DFT results

Crystal  Space group  System  Functional  Remark  Result
tetragonal ordered BeSe$_{0.5}$S$_{0.5}$  I$\bar{4}$2d  (110)-oriented surface, top layer Be$_{2}$SeS, then Be$_{2}$SeS, from the bulk band edges  r²SCAN  -  E$_{vac}$ − E$_{VBM}$ 6.40 eV
monoclinic PtN$_{2}$S$_{2}$  C2/m  V$_{\mathrm{S}}$  r2SCAN+rVV10 with HSE06 band edges  -  ZPL of the conduction-band-to-defect transition (initial charge state +1) 2.00 eV; lattice relaxation energy for electron capture by the +1 charge state 0.05 eV; free-to-bound emission peak (radiative electron capture, initial q = +1) 1.95 eV; emission bandwidth at room temperature for electron capture by a center of charge +1 0.12 eV
CsO12Se2Ta3  P-3m1, #164  vacancy on the oxygen sublattice (VO), Wyckoff position 6i (0.49, 0.51, 0.82), at the chemical potential limit that most favours the defect  r2SCAN with HSE06 band edges  further charges may be stable  formation energy E$_{f}$ of the defect with charge +2 for a Fermi level at the top of the valence band -3.44 eV; formation energy E$_{f}$ of the defect with charge +1 for a Fermi level at the top of the valence band -0.77 eV; formation energy E$_{f}$ of the defect with charge 0 for a Fermi level at the top of the valence band 1.71 eV
cubic Ag$_{2}$Na  Fd$\bar{3}$m  (110)-oriented surface, top layer half a plane of Ag, then NaAg  r²SCAN  -  tensile surface stress τ averaged over in-plane directions 0.2 N/m
CuNiS2  Cmc21  (001) surface, ending in half a plane of S over Ni  r²SCAN  -  workfunction 5.47 eV
monoclinic Y$_{2}$OS$_{2}$  P2$_{1}$/c  H$_{\mathrm{i}}$  r2SCAN with HSE06 band edges  -  transition level ε(+1/−1) measured from the VBM 1.97 eV; transition level ε(+1/−1) measured down from the CBM 1.61 eV
TlAlSiO4  Pnma  Ti on Al's site  r2SCAN with HSE06 band edges  further charges may be stable  number of unpaired electrons in the +1 charge state 0.00; number of unpaired electrons in the 0 charge state 1
monoclinic In$_{5}$Bi$_{3}$S$_{12}$  C2/m  N$_{\mathrm{S}}$, 4i site at (0.19, 0, 0.35), under the growth conditions most favorable for the defect  r2SCAN with HSE06 band edges  further charges may be stable  formation energy E$_{f}$ of the defect with charge +3 for a Fermi level at the top of the valence band 0.71 eV; formation energy E$_{f}$ of the defect with charge +2 for a Fermi level at the top of the valence band 1.49 eV; formation energy E$_{f}$ of the defect with charge +1 for a Fermi level at the top of the valence band 2.28 eV; formation energy E$_{f}$ of the defect with charge 0 for a Fermi level at the top of the valence band 3.25 eV; formation energy E$_{f}$ of the defect with charge -1 for a Fermi level at the top of the valence band 3.81 eV
MgBeS2  I-42d  Mg on Be's site, in the growth that favours it most  r2SCAN with HSE06 band edges  -  formation energy E$_{f}$ of the defect with charge +2 for a Fermi level at the top of the valence band 1.10 eV; formation energy E$_{f}$ of the defect with charge +1 for a Fermi level at the top of the valence band 0.24 eV; formation energy E$_{f}$ of the defect with charge 0 for a Fermi level at the top of the valence band 0.27 eV
orthorhombic BeCdS$_{2}$  Pna2$_{1}$  F$_{\mathrm{S}}$, 4a (0.05, 0.6, 0.66)  r2SCAN with HSE06 band edges  further charges may be stable  transition level ε(+1/−1) measured from the VBM 2.32 eV; transition level ε(+1/−1) measured down from the CBM 1.28 eV
monoclinic AlAgGe$_{2}$O$_{6}$  C2/c  H$_{\mathrm{i}}$  r2SCAN with HSE06 band edges  -  number of unpaired electrons in the +1 charge state 0.00; number of unpaired electrons in the 0 charge state 1; number of unpaired electrons in the -1 charge state 0.00
chalcopyrite BeSiAs$_{2}$  I$\bar{4}$2d  V$_{\mathrm{Si}}$  r2SCAN with HSE06 band edges  further charges may be stable  number of unpaired electrons in the +2 charge state 0.00; number of unpaired electrons in the +1 charge state 1; number of unpaired electrons in the 0 charge state 0.00; number of unpaired electrons in the -3 charge state 1